Computed values

Calculations on orthorhombic Ag2NiZr (Cmcm) with PET-MAD, harmonic, on a structure that the potential relaxed and DFT didn't yield a lowest optical phonon at Γ (negative if imaginary) by a learned potential of 52 cm⁻¹, a highest phonon at Γ without the LO shift by a learned potential of 255 cm⁻¹, a lowest phonon among the waves that double the cell (negative if imaginary) by a learned potential of 25 cm⁻¹, a most imaginary phonon (negative, or 0 if there is none) by a learned potential of 0 cm⁻¹, a top of the phonon spectrum by a learned potential of 264 cm⁻¹ and a mean phonon frequency by a learned potential of 131 cm⁻¹.

With PET-MAD, harmonic, on a structure that the potential relaxed and DFT didn't, we obtain for monoclinic YPSe3 (P21/c) a lowest optical phonon at Γ (negative if imaginary) by a learned potential of 22 cm⁻¹, a highest phonon at Γ without the LO shift by a learned potential of 353 cm⁻¹, a lowest phonon among the waves that double the cell (negative if imaginary) by a learned potential of 17 cm⁻¹, a most imaginary phonon (negative, or 0 if there is none) by a learned potential of 0 cm⁻¹, a top of the phonon spectrum by a learned potential of 360 cm⁻¹ and a mean phonon frequency by a learned potential of 166 cm⁻¹.